{"formula": "Bi1 Sb1 Te3", "sg": "P2/m, #10", "case": "Sb-site Be, atomically ordered alloy, each species in equilibrium with its pure elemental phase", "xc": "HSE06", "remark": "an unsure finite-size correction; not checked against measurements", "formation energy with Fermi level in mid gap [eV]": 0.04, "most stable charge with Fermi level in mid gap [e]": -1, "formation energy with Fermi level at valence band top (charge -1) [eV]": 0.35}
{"formula": "diamond (space group Fd-3m) doped with 0.781 at.% substitutional bismuth on carbon sites (1.4×10²¹ atoms/cm³)", "case": "non-SOC calculation, ordered array of neutral impurities, host at its undoped r2SCAN lattice constants", "xc": "LAK on r2SCAN geometries", "remark": "not checked against measurements; its carriers are neither clearly free nor bound", "shift of the valence band edge on doping (aligned at the host's cores) [eV]": 0.253, "spectral weight kept by the valence band edge [%]": 72, "share of the valence band edge on Bi [%]": 9.4, "spin splitting of the valence band edge (minority minus majority) [eV]": 0.027, "shift of the conduction band edge on doping (aligned at the host's cores) [eV]": -0.109, "spectral weight kept by the conduction band edge [%]": 89}
{"formula": "first transition state in the aqueous oxidation of the Si-H bond of Si(SiH3)F2-H (a cluster model of silicon) by H2O2 with NH3", "case": "3 further explicit waters, etchant at 1 mol/L, its parts already together, multistep oxidation; at this point: Si-O forms and H transfer", "xc": "B3LYP-D4/C-PCM", "Si-H distance (bond to the leaving group) [Å]": 1.469, "magnitude of the imaginary frequency [cm-1]": 141, "Si-O distance (forming bond) [Å]": 2.347, "angle between the forming bond and the bond to the leaving group [degrees]": 73}
{"formula": "bare CoSi₂(111) slab whose topmost trilayer is Si–Co–Si", "case": "surface Si atom (bonded to 3 Co and Si, and to Hf of the adsorbate; level with the adsorbate-free surface's top heavy atom) beside intact adsorbed HfI4, surface coverage 0.91 nm⁻²", "xc": "PBEsol ΔSCF on r2SCAN+rVV10 geometries", "remark": "its lab check passed, but had no case like this; at best metastable, as a reacted form is lower", "core-level Si 2p3/2 binding energy (from the Fermi level, calibrated to one measured line) [eV]": 99.01, "core-level Si 2p3/2 binding-energy shift (relative to the substrate's own line) [eV]": -0.57}
{"formula": "aqueous-phase reaction of HF₂⁻ with Ge(OH)₂F-GeH₃ (Ge cluster model) that breaks the Ge-Ge bond", "case": "plus 3 explicit H2O, etchant conc. 1 M, proceeding associatively on a path other than the lowest found", "xc": "PBE0-D3(BJ)/SMD//B3LYP-D4", "remark": "this method missed its lab check; the vibrations don't confirm a saddle; ωB97M-V's barriers for Ge and SiGe are far above those from measured etch rates", "Gibbs energy barrier at 25 °C (largest rise from the reactants or any minimum reached first) [kJ/mol]": 147.7}
{"formula": "non-crystalline In–Ga–Zn oxide with [In]:[Ga]:[Zn] = 2:3:1", "case": "O atom (bonded to 2 In and 1 Ga; 2.71 Å from the defect) at interstitial H (charge +1; as a hydroxyl; nearest metals Zn at 2.3 Å, Ga at 2.6 Å, In at 2.6 Å, In at 2.7 Å and Ga at 2.9 Å)", "xc": "LAK on r2SCAN geometries", "remark": "such values missed their lab check; a learned potential made the glass", "quadrupole coupling C_Q of ¹⁷O [MHz]": 4.53}
{"formula": "an extra Ga atom in amorphous TaB2", "case": "relaxed from the largest voids, mean over sites", "xc": "r2SCAN", "remark": "this method missed its lab check; a learned potential made the glass; other atoms move most in some hops; single hops understate the barrier to diffusion", "barrier of the easiest single hop [eV]": 2.43}
{"formula": "Y₂O₃ in non-crystalline form", "case": "one triplet O2 molecule, at the bottleneck of one simulation cell, centered 1.6 Å from the nearest atom of the unperturbed glass, shortest guest–host contact O···O 2.18 Å", "xc": "r2SCAN on r2SCAN+rVV10 geometries", "remark": "not checked against measurements; a learned potential made the glass; bonds of the glass change; the search can miss sites where the gas takes an electron or reacts; for the intact gas, which may also react with the glass; the gas reacts beyond the saddle; counted from a lower form of the glass; the gas is partly an ion, which semilocal DFT favours; some of the gas's spin passes to the glass; one of the path's saddles is unconfirmed, so the barrier may be too low; a lower path may be missing", "barrier to permeation (highest point of the easiest path through the glass, relative to the free gas) [eV]": 2.82, "barrier to diffusion (highest point of the easiest path through the glass, relative to the lowest site) [eV]": 2.10}
{"formula": "β-carborundum", "case": "Si-site Fe, 3C polytype, charge +1, spin 1/2, about D2d symmetry, nucleus: Si with 4 C at 1.88 to 1.89 Å, 4.36 Å from the atom with the most spin, mean of 2 alike", "xc": "HSE06", "remark": "the ground state is unsure; may be spin-contaminated; the isotropic part lacks core polarization", "isotropic ²⁹Si hyperfine coupling a [MHz]": -1.07, "axial ²⁹Si hyperfine coupling b (A∥ = a + 2b) [MHz]": -0.26}
{"formula": "gas-phase ligand exchange MoHCp(CO)3 + SiH3N(CH3)2 → Mo(N(CH3)2)Cp(CO)3 + SiH4", "xc": "ωB97X-D3(BJ)", "Mo-H distance (reacting bond in the first reactant) [Å]": 1.70, "Mo-H Mayer bond order (reacting bond in the first reactant)": 0.72, "Hirshfeld charge on the Mo in the first reactant [e]": 0.30, "Si-N distance (reacting bond in the second reactant) [Å]": 1.72, "Si-N Mayer bond order (reacting bond in the second reactant)": 1.11, "Hirshfeld charge on the Si in the second reactant [e]": 0.34}
{"formula": "H₂O* → OH* + H* on Ir(211) precovered with 9.1 O/nm²", "case": "slab area 1.09 × 10⁻¹⁴ cm² per cell", "xc": "harmonic transition-state theory on rev-vdW-DF2", "remark": "this method missed its lab check on clean surfaces' barriers; the layer has a lower arrangement that the search missed; the search may have missed a lower arrangement of the layer", "log10 of the forward rate constant in s⁻¹ (200 °C)": -0.2, "log10 of the forward rate constant in s⁻¹ (300 °C)": 2.1, "log10 of the forward rate constant in s⁻¹ (400 °C)": 3.7, "log10 of the reaction probability per collision from the gas (300 °C, if the layer doesn't block it)": -5.9}
{"formula": "coherently strained Al₀.₂₅Ga₀.₇₅N on GaN(0001)", "case": "Ga atom (bonded to 3 N at 1.94 Å; 2.0 Å from the defect's centre; 3.5 Å into the Al0.25Ga0.75N from the interface at the N face (000-1) of GaN) at an N vacancy (charge +1; 4.1 Å into the Al0.25Ga0.75N from the interface at the N face (000-1) of GaN) in a stack", "xc": "PBEsol ΔSCF on HSE06 geometries", "remark": "atoms' shifts narrowly missed their lab check; one small model of the interface; the alloy is an ordered stand-in; includes this model's interface dipole", "core-level Ga 2p binding-energy shift (relative to the mean line inside the GaN without the defect) [eV]": 0.54, "initial-state part of the Ga 2p shift (relative to the mean line inside the GaN without the defect) [eV]": 0.91, "final-state (screening) part of the Ga 2p shift (relative to the mean line inside the GaN without the defect) [eV]": -0.37}
{"formula": "hexagonal germanium(IV) oxide", "case": "Ge-site P paired with a vacancy on the O sublattice, charge -1, C1 symmetry, local vibrational mode: the 7th highest of 7, in a phonon gap", "xc": "r2SCAN", "remark": "its lab check passed, but had no case like this", "harmonic wavenumber [cm-1]": 356}
{"formula": "bixbyite diindium trioxide", "case": "In-site Ga paired with In-site Hf, charge +1, on the In site with 6 O at 2.18 Å and the In site with 6 O at 2.13 to 2.23 Å, atom: Hf with 6 O at 2.06 to 2.18 Å, part of the defect", "xc": "r2SCAN", "Bader charge of Hf (ground state) [e]": 2.63}
{"formula": "amorphous In-Zn oxide (In:Zn = 5:1)", "case": "O atom (of a hydroxyl; neighbours In at 2.26 Å (which has 5 O), In at 2.26 Å (6 O), In at 2.30 Å (5 O); H at 1.020 Å; 1.02 Å from the defect) at interstitial H (charge +1; as a hydroxyl; nearest metals In at 2.6 Å, In at 2.6 Å, In at 2.6 Å, In at 2.8 Å and Zn at 2.8 Å), 1 eV broadening, energy scale calibrated to ZnO's measured peak", "xc": "r2SCAN with half a core hole", "remark": "not checked against measurements; a learned potential made the glass; includes a lasting rearrangement of the glass", "peak cross-section of the O K-edge absorption (1st of 3 peaks) [Mb]": 0.72, "peak cross-section of the O K-edge absorption (2nd of 3 peaks) [Mb]": 0.80, "peak cross-section of the O K-edge absorption (3rd of 3 peaks) [Mb]": 1.27}
{"formula": "monoclinic HfO₂(1̄11) hydroxylated to 2.3 bridged and 2.3 terminal OH groups/nm²", "case": "surface O atom (bonded to Hf, and to P of the adsorbate; 0.1 Å above the adsorbate-free surface's top heavy atom) beside reacted PCl3 (split into Cl2P (on Hf and O) and Cl (on Hf)), surface coverage 0.76 nm⁻²", "xc": "HSE06 ΔSCF on r2SCAN+rVV10 geometries", "remark": "its lab check passed, but had no case like this; other products may be lower", "core-level O 1s binding energy (from the vacuum level of the adsorbate-free surface, calibrated to one measured line) [eV]": 536.64, "core-level O 1s binding-energy shift (relative to the substrate's own line) [eV]": 1.44}